Computed values

Compound	Space group	Theory	Remark	net spin moment [μ_B/atom]
Tl2Hg2Sr	I4/mmm	r2SCAN	-	0.00
GeTe (germanium telluride)	Cmc21	r2SCAN+rVV10	-	0.00
NbTa3N6	Cmm2	r2SCAN	-	0.00
VLa2LiO6	P21/c	r2SCAN	-	0.00
Ga2La2Te	P63/mmc	r2SCAN+rVV10	-	0.00
Ga2GeS4	P2	r2SCAN+rVV10	-	0.00
HgSeO2F	P-1	r2SCAN+rVV10	-	0.00
IrPS	Pmn21	r2SCAN	-	0.00
RhTcTi2	Fm-3m	PBEsol	-	0.00
Ag2CuK3As2	C2/m	r2SCAN	-	0.00
Ag2TmAsS4	P1	r2SCAN+rVV10	4f moments left out	0.00
TaZrTe6	Pm	r2SCAN+rVV10	-	0.00
TcP2	Pnnm	r2SCAN+rVV10	-	0.00
InAlS2	I4/mcm	rev-vdW-DF2	-	0.00
beta-Zn2P2O7	C2/m	r2SCAN	-	0.00
In2Au2Ba	Pnma	r2SCAN	-	0.00
NaAsTe2	R-3m	r2SCAN+rVV10	-	0.00
GaTlSe	P-3m1	r2SCAN	-	0.00
AlOF (aluminum oxyfluoride)	Pmn21	r2SCAN	-	0.00
Nd2BaS4	I-42d	r2SCAN	4f moments left out	0.00
SrBe2As2	P-3m1	r2SCAN	-	0.00
SbF4	C2	r2SCAN+D4	-	0.00
Ta4RuP	P4/mcc	PBEsol	-	0.00
ZnGeAsP	P2	HSE06	-	0.00
Pd2BaSi2	I4/mmm	r2SCAN	-	0.00
ZnCu2GeO4	C222	HSE06	-	0.00
SnRb2Br4	Cmce	r2SCAN+rVV10	-	0.00
monoclinic sodium manganese dioxide	-	r2SCAN+U	-	0.00
Ni4SrKAs4	Cmmm	r2SCAN+rVV10	-	0.00
Ca3SrBr4F4	P4mm	vdW-DF3-opt2	-	0.00
NbLi2NaS4	I-42m	r2SCAN	-	0.00
SnSe	Pnma	HSE06+D3	-	0.00